First-principles data

r²SCAN gives Au2InBi (space group Pmmn, no. 59) a field gradient Vzz (Au) of -16.8 ×10²¹ V/m², a field gradient's asymmetry (Au) of 0.03, a quadrupole coupling size (Au) of 223 MHz and a highest NQR line (Au) of 111 MHz.

r²SCAN gives Hf2FeIr (space group P4/mmm, no. 123) an elastic constant (C11) of 264 GPa and an elastic constant (C12) of 148 GPa.

r2SCAN+rVV10 shifted to the HSE06 gap gives PdPtBr6 (space group P-31m) a direct absorption at 589 nm of 20 per μm.

r²SCAN predicts that SrCaPd (space group P21/c, no. 14) has a lowest plasmon of 6.63 eV and a width of hyperbolic range of 0.00 eV.